Calculated properties

formula, symmetry, system, functional, result, measured
SrPt3In2, P6/mmm, -, PET-MAD-S 1.6 (machine-learned potential), lowest optical phonon at the zone centre (negative if imaginary) -34.39 cm⁻¹, -
RuIrCuAl3, P2/m, -, PBEsol, lowest optical phonon at the zone centre (negative if imaginary) 66.00 cm⁻¹; electron-phonon coupling constant λ 0.283; electrons' mean free path at 300 K 12.50 nm, -
Na2Al2OSe3, C2, -, PBEsol, lowest optical phonon at the zone centre (negative if imaginary) 59.27 cm⁻¹; mean electronic relative permittivity 4.571; long-wavelength refractive index (mean over directions) 2.138, -
FeB-type HfSi, Pnma, +1.5% biaxial strain in the (100) plane, PBEsol, lowest optical phonon at the zone centre (negative if imaginary) 106.3 cm⁻¹, -
Na2PtF6, Fm-3m, -, PBEsol, lowest optical phonon at the zone centre (negative if imaginary) -121.8 cm⁻¹; mean electronic relative permittivity 2.334; long-wavelength refractive index (mean over directions) 1.528; birefringence (extraordinary less ordinary index) 0.000, "Na2PtF6 (P321): refractive index 1.469 (single crystal, middle principal value)"
Y3Ru2Ni, P4/mmm, +2% biaxial strain in the (110) plane, PBEsol, lowest optical phonon at the zone centre (negative if imaginary) 61.93 cm⁻¹, -
Sb2Te2Se, Immm, -, LDA, lowest optical phonon at the zone centre (negative if imaginary) 28.25 cm⁻¹, -
CuAgB2S2Se2, C2, "(010) biaxial strain, ε = +1.6%", r2SCAN, lowest optical phonon at the zone centre (negative if imaginary) 37.94 cm⁻¹; mean electronic relative permittivity 8.010; long-wavelength refractive index (mean over directions) 2.830, -
ZrAgInAl, Pmmm, -, LDA, lowest optical phonon at the zone centre (negative if imaginary) 87.82 cm⁻¹, -
SrAl2O4, Pnma, -, r2SCAN, lowest optical phonon at the zone centre (negative if imaginary) 101.9 cm⁻¹; mean electronic relative permittivity 3.407; long-wavelength refractive index (mean over directions) 1.846, "SrAl2O4 (P21): refractive index 1.649 (at 589 nm, least principal value)"
Ta3Pb, P4/mmm, -, PET-OMAD-S (machine-learned potential), lowest optical phonon at the zone centre (negative if imaginary) 104.8 cm⁻¹, -
Rh2MgIn, P4/mmm, -, PET-OMat-S (machine-learned potential), lowest optical phonon at the zone centre (negative if imaginary) 128.0 cm⁻¹, -
MnFe2, Cmcm, -1.2% biaxial strain in the (100) plane, PBEsol, lowest optical phonon at the zone centre (negative if imaginary) 175.5 cm⁻¹, -
LuHfN, P-6m2, lattice fixed to that of ScHfN, SevenNet-l3i5 (machine-learned potential), lowest optical phonon at the zone centre (negative if imaginary) 38.76 cm⁻¹, -
SrAuP, P-6m2, -, HSE06, lowest optical phonon at the zone centre (negative if imaginary) 46.84 cm⁻¹, -
RbLiHgF6, P312, -, HSE06, lowest optical phonon at the zone centre (negative if imaginary) -724.8 cm⁻¹, -
FeB, Cmcm, -1.2% biaxial strain in the (001) plane, r2SCAN, lowest optical phonon at the zone centre (negative if imaginary) 260.7 cm⁻¹, -
Li2PbGeSe4, I-42m, -, r2SCAN, lowest optical phonon at the zone centre (negative if imaginary) -32.41 cm⁻¹; mean electronic relative permittivity 8.182; long-wavelength refractive index (mean over directions) 2.860; birefringence (extraordinary less ordinary index) 0.000, -
Zn5SeTe4, Imm2, -, Stillinger-Weber (force field), lowest optical phonon at the zone centre (negative if imaginary) 51.80 cm⁻¹, -
F, I4/m, at 0.5 GPa, rVV10, lowest optical phonon at the zone centre (negative if imaginary) -73.85 cm⁻¹, -
FrNiH, Cmcm, on the lattice of FrPdH, r2SCAN, lowest optical phonon at the zone centre (negative if imaginary) 15.97 cm⁻¹, -
Ca3GeF2, Cmcm, -, PET-MAD-S 1.6 (machine-learned potential), lowest optical phonon at the zone centre (negative if imaginary) 77.30 cm⁻¹, -
PtSnTe3S, P3m1, -, rVV10, lowest optical phonon at the zone centre (negative if imaginary) 32.24 cm⁻¹, -
ZnInGaZrN4, Pm, -, PBEsol, lowest optical phonon at the zone centre (negative if imaginary) 95.25 cm⁻¹, -